DFT results

PBE predicts that alpha-Ga2O3 (space group R-3c, No. 167) has an energy relative to the C2/m structure of 30.47 meV/atom.
rigid-ion Morse (force field) gives MgSiO3 ilmenite an energy relative to the C2/m structure of -100.9 meV/atom.
PBE gives fluorite TiO2 an energy relative to the C2/m structure of 305.6 meV/atom.
PBEsol+U predicts that ordered Mg0.5Zn0.5O (space group P3m1, No. 156) has an energy relative to the C2/m structure of 15.72 meV/atom.
LDA gives α-Bi2Pd (input structure in space group P-1) (remark: doubtful: it includes the strain energy of another functional's geometry) an energy relative to the C2/m structure of -0.12 meV/atom.
PBE+D3 predicts that β-LiAsSe2 has an energy relative to the C2/m structure of -14.13 meV/atom.
WC predicts that ZrTiN2 (space group P4/mmm) (remark: doubtful: it includes the strain energy of another functional's geometry) has an energy relative to the C2/m structure of 15.96 meV/atom.
LAK gives cubic TiAl3 (remark: doubtful: it includes the strain energy of another functional's geometry) an energy relative to the C2/m structure of -252.4 meV/atom.
SevenNet-0 (machine-learned potential) gives ilmenite LiNbO3 an energy relative to the C2/m structure of -30.93 meV/atom.
LDA predicts that As2SeTe2 (space group R3m) (remark: doubtful: it includes the strain energy of another functional's geometry) has an energy relative to the C2/m structure of -55.09 meV/atom.
MACE-MPA-0 (machine-learned potential) predicts that SnSi2 (space group P6/mmm, No. 191) has an energy relative to the C2/m structure of 296.7 meV/atom.
optB88-vdW predicts that MoAs2 (space group C2/m) (started as C2) (remark: doubtful: it includes the strain energy of another functional's geometry) has an energy relative to the C2/m structure of 0.05 meV/atom.